- HfMoGa2 (Pnma): r2SCAN electrons per atom (filled shells, Ga 4p) 2.2, band centre from the Fermi level (filled shells, Ga 4p) -3.77 eV
- Ba2CuO2Br (R-3m): r²SCAN+rVV10 calculated band gap 2.49 eV
- erbium aluminum garnet (Er3Al5O12): HSE06 (remark: 4f levels left out) calculated band gap 6.45 eV
- PdNi4Nb (#216): r2SCAN mean field temperature 91 K, Curie Weiss temperature 91 K, magnon bandwidth 315 meV
- RhScSi3 (#65): r2SCAN interband ε2 (0.5 eV) 53, interband ε2 (0.75 eV) 32, interband ε2 (1 eV) 26, interband ε2 (1.25 eV) 17, interband ε2 (1.5 eV) 14, interband ε2 (2 eV) 14
- Cs3Dy3ZrS8 (R-3m): HSE06 (remark: 4f levels left out) calculated least direct gap 2.64 eV
- ZnCuRh2Sc4 (#166): r2SCAN field gradient Vzz (Rh) 0.09 ×10²¹ V/m², field gradient's asymmetry (Rh) 0.00, field gradient Vzz (Cu) 0.19 ×10²¹ V/m², field gradient's asymmetry (Cu) 0.00, quadrupole coupling size (Cu) 1.00 MHz, highest NQR line (Cu) 0.501 MHz
- Cr(NH3)4(OH)Cl2·2H2O (#2): r²SCAN+U+rVV10 electrons per atom (filled shells, N 2p) 4.3, band centre from the valence band top (filled shells, N 2p) -5.37 eV, electrons per atom (filled shells, H 1s) 0.4, band centre from the valence band top (filled shells, H 1s) -6.69 eV, electrons per atom (filled shells, Cr 3d) 4.1, band centre from the valence band top (filled shells, Cr 3d) -1.63 eV